surface AlH(CH₃)₂ splitting into AlH(CH₃) and CH₃, all adsorbed, on Al/Ni-terminated NiAl(110) precovered with 2.4 acac per nm² (1.64 nm² cell, acac: acetylacetonate) was studied in RPBE//rev-vdW-DF2 (remark: the clean surface's cell may differ in width), where its ΔE_a,app (covered − clean), with gas-phase reference states equals 0.70 eV. Within r²SCAN, the vacancy–C complex (VN–CB) in h-boron nitride (No. 194) (expt. lattice, Q = 0) (remark: the vacancy's electrons may be shared out unevenly) is found to have an atoms-in-molecules (AIM) charge of one boron atom 3.2 Å from the defect's center of 2.21 e, an atoms-in-molecules (AIM) charge of one nitrogen atom 3.2 Å from the defect's center of -2.23 e, an avg. Bader charge (2 N sites, 3.3 Å from defect center) of -2.22 e, an atoms-in-molecules (AIM) charge of one nitrogen atom 3.6 Å from the defect's center of -2.22 e, an atoms-in-molecules (AIM) charge of one boron atom 3.8 Å from the defect's center of 2.22 e and an avg. Bader charge (2 B sites, 3.9 Å from defect center) of 2.20 e. Within HSE, the Sc–O complex (ScSi–OC) in 4H-carborundum (No. 186) (charge-state-specific ground-state geometry) (remark: not checked against measurements) is found to have a relaxation volume at charge -1, Fermi level at the top of the valence band of 11.1 Å^3, a trace of the relaxation volume tensor for q = -1, E_F at the CBM of 10.8 Å^3, a sensitivity of the defect formation energy to biaxial tensile strain in the (001) plane, charge state -1, electron chemical potential at the VBM of -172 meV/%, a minimum ∂E_form/∂ε over orientations, uniaxial tension along [100] with lateral relaxation, charge state -1, Fermi level at E_v of -90 meV/% and a formation energy change per unit tensile strain under [100] uniaxial stress, highest value over orientations, q = -1, E_F at the valence band maximum of -25 meV/%. Within r²SCAN, K on W's site in W (Pm-3n) (the lowest of the inequivalent sites) (remark: not checked against measurements) is found to have a solution energy of K relative to bulk K of 8.18 eV. Within PBEsol ΔSCF on r2SCAN+rVV10 geometries, a surface Si atom (bonded to 3 Co and 2 Si, and to Cl and W of the adsorbate; 0.1 Å above the adsorbate-free surface's top heavy atom) beside reacted WOCl4 (split into Cl2OW (on Co and Si), Cl (on Si) and Cl (on Co and Si)) on bare CoSi2(111), ending in a Si-Co-Si trilayer (coverage 0.91 per nm²) (remark: its lab check passed, but had no case like this; other products may be lower) is found to have a Si 2p3/2 core-level binding energy (CLBE, Fermi-level reference, aligned to one measured peak) of 99.75 eV and a Si 2p3/2 relative binding energy (substrate line set to zero) of 0.18 eV. the reaction SiH2Cl2* → SiHCl2* + H* on Si-terminated IrSi(011) (axes b < a < c) precovered with 5.1 F per nm² (1.57 nm² cell) was studied in harmonic transition-state theory on RPBE//rev-vdW-DF2 (remark: it may split as it lands; the reactant is unbound in this method, so this means little), where its lg(k_fwd/s⁻¹) at 200 °C equals 9.5, its lg(k_fwd/s⁻¹) at 300 °C equals 9.9 and its lg(k_fwd/s⁻¹) at 400 °C equals 10.2. Si₃H₈(ads) → SiH₃SiHSiH₃(ads) + H(ads) on Si-terminated PtSi(011), axes b < a < c, at an F precoverage of 5.1 nm⁻² (in-plane cell area 1.58 nm²) was studied in harmonic transition-state theory on rev-vdW-DF2 (remark: this method missed its lab check on clean surfaces' barriers), where its log10 k_b (s⁻¹ per site, unit coverages) at 300 °C equals 10.4. A Nb-on-Si substitution (NbSi) in NiSi (nickel monosilicide) (No. 62) was studied in PBEsol on r2SCAN geometries (remark: not checked against measurements), where its dissolution energy of Nb with elemental bulk Nb and Si as reference states equals 2.02 eV. The W–Ga complex (WIn–GaIn) in cubic diindium trioxide (charge-state-specific ground-state geometry) was studied in r²SCAN (remark: not checked against measurements), where its lowest of the three principal elastic dipole components, charge +3, Fermi level pinned to the VBM (positive = lattice dilation) equals -8.2 eV, its intermediate principal value of the force dipole tensor (elastic dipole, positive for dilation of the crystal) in the +3 charge state, E_F at the valence band top equals -7.5 eV and its highest principal component of the elastic dipole tensor, P_max (charge state +3, Fermi level at the valence band maximum, positive for expansion of the host) equals -6.5 eV. Within HSE, In on Sn's site next to In on Sn's site in rutile SnO2 (P42/mnm) (charge 0, spin 1, about Cs symmetry, nucleus: Sn with 6 O at 2.01 to 2.18 Å, 3.96 Å from the atom with the most spin) (remark: the isotropic part lacks core polarization) is found to have a principal ¹¹⁹Sn hyperfine coupling constant of smallest magnitude of 48.0 MHz, an A(¹¹⁹Sn) principal value (middle in magnitude) of 50.3 MHz and an A(¹¹⁹Sn) principal value (largest in magnitude) of 55.7 MHz. Within PBEsol on HSE06 geometries, the S–Fe complex (SN–FeGa) in wurtzite gallium mononitride (No. 186) (charge 0, spin 2, about Cs symmetry, nucleus: Ga with 4 N at 1.91 to 1.97 Å, 3.15 Å from the atom with the most spin, mean of 2 alike) is found to have a C_Q(⁶⁹Ga) of -8.80 MHz and a N↑ − N↓ in the atom's Voronoi cell of 0.012 electrons. Within DD-PBE0 on HSE06 geometries, the Sr–N complex (SrZr–NO) in monoclinic zirconium(IV) oxide (No. 14) (charge +2, spin 1/2, on the O site with 3 Zr at a mean 2.09 Å, about C1 symmetry, nucleus: Zr with 6 O at 2.07 to 2.20 Å and 1 N at 2.41 Å, 2.41 Å from the atom with the most spin) (remark: the isotropic part is numerically unsure by about 3 MHz; the isotropic part lacks core polarization) is found to have an a_iso(⁹¹Zr) of 6.91 MHz.